| compound | space group | system | theory | remark | result |
|---|---|---|---|---|---|
| Lu5Pb3 | No. 193 | r2SCAN structure | r2SCAN + Boltzmann transport with a constant mean free path | this method missed its lab check | weak-field ordinary Hall coefficient at 295 K with the magnetic field along the a axis -9.02 ×10⁻¹⁰ m³/C; ordinary weak-field Hall coefficient at 295 K with the field along the c axis (negative for electron-like carriers) 0.880 ×10⁻¹⁰ m³/C; 295 K ordinary Hall coeff. (low field, avg. over directions, − for electrons, + for holes) -5.72 ×10⁻¹⁰ m³/C |
| CaAu2Ge2 | I4/mmm | r2SCAN structure | r2SCAN + Boltzmann transport with a constant relaxation time | this method missed its lab check on Hall coefficients for a constant mean free path | weak-field ordinary Hall coefficient at 295 K with the magnetic field along the a axis 1.31 ×10⁻¹⁰ m³/C; ordinary weak-field Hall coefficient at 295 K with the field along the c axis (negative for electron-like carriers) -0.481 ×10⁻¹⁰ m³/C; 295 K ordinary Hall coeff. (low field, avg. over directions, − for electrons, + for holes) 0.713 ×10⁻¹⁰ m³/C |
| La5RuPb3 | No. 193 | r2SCAN structure | LAK + Boltzmann transport with a constant relaxation time | the same calculation in r2SCAN missed its lab check on Hall coefficients for a constant mean free path; the mean Hall coefficient's sign depends on the scattering that is assumed; so anisotropic that a polycrystal's value can lie far from the mean | weak-field ordinary Hall coefficient at 295 K with the magnetic field along the a axis -4.58 ×10⁻¹⁰ m³/C; ordinary weak-field Hall coefficient at 295 K with the field along the c axis (negative for electron-like carriers) 2.37 ×10⁻¹⁰ m³/C; 295 K ordinary Hall coeff. (low field, avg. over directions, − for electrons, + for holes) -2.26 ×10⁻¹⁰ m³/C |
| BaBi3 | No. 221 | r2SCAN structure | r2SCAN with spin–orbit coupling + Boltzmann transport with a constant mean free path | the same calculation in r2SCAN missed its lab check; without dispersion, so weakly bound layers or chains may lie too far apart; the lattice has imaginary phonons at 295 K in one or more functionals | low-field Hall coefficient R_0 at T = 295 K 4.59 ×10⁻¹⁰ m³/C |